Calculated properties

MgFeGe (P4/nmm, #129) / DFT (r2SCAN) / B0: 86 GPa
Li4Cr2TcO7 (P-1, #2) / r2SCAN+rVV10 / calculated density: 4.71 g cm⁻³ / energy above the convex hull of competing phases: 33 meV per atom / cohesion energy: 5.15 eV per atom
Cs2NaOsO6 (Fmm2, #42) / DFT (r2SCAN) (remark: the magnetic order is undecided) / net spin moment: 0.0 Bohr magnetons per atom
manganese(IV) oxyhydroxide (MnO(OH)2) (Cc, #9) / r2SCAN+U+rVV10 / calculated density: 3.86 g cm⁻³ / energy above the convex hull of competing phases: 75 meV per atom; vs experiment: MnO(OH)2 (amorphous): density 2.58 g/cm³
lutetium oxychloride (LuOCl) (R-3m, #166) / hybrid DFT (HSE06) / calculated smallest direct band-gap energy Eg,dir: 6.43 eV / calculated density: 6.21 g cm⁻³ / energy above the convex hull of competing phases: -82 meV per atom
Ba8Ni (I-4m2, #119) / DFT (r2SCAN) / calculated density: 3.57 g cm⁻³ / cohesion energy: 2.31 eV per atom / DOS at the Fermi level: 0.63 per eV per atom
Zr2MoRe3 (P63/mmc, #194) / DFT-PBE / mean atomic volume: 18 A^3/atom
NaSnN (P63mc, #186) / r2SCANh / net spin moment: 0.0 Bohr magnetons per atom